First-principles data

Within r²SCAN+rVV10, a surface Au atom (bonded to H and 9 Au; 0.1 Å above the adsorbate-free surface's top heavy atom; one of 3 alike) beside the adsorbed product of the step SiH4 → SiH3* + H* on pristine gold (111) substrate (θ = 0.86 nm⁻²) (remark: the real surface's full reconstruction is left out; the product may have lower forms) is found to have a bond length Au-H of 1.89 Å, a shortest bond length Au-Au of 2.84 Å and a longest bond length Au-Au of 3.01 Å.